Calculated properties

[HSE06] Pd2LaCaAs2 [P-3m1, #164], +3.6% uniaxial strain along [11-20] (remark: doubtful): strain energy = 9.408 meV/atom
[rMS-RPBEl] VZn2O4 [C2/m, #12] (remark: doubtful: it includes the strain energy of another functional's geometry): ΔH_f = -1.59 eV atom⁻¹
[HSE06+D3(BJ)] As3PO4F4 [P1, #1]: B_0 = 13 GPa
[PBEsol] Zn2CdMgSe4 [Pmm2, #25]: volume per atom = 24.6 Å³/atom